Hf4NS (space group P-6m2), (0001) surface; r2SCAN; surface energy: 1.00 J/m2
CaPtZnSi$_{2}$ (space group I4mm), (110) surface plane; r2SCAN; surface energy: 1.00 J/m2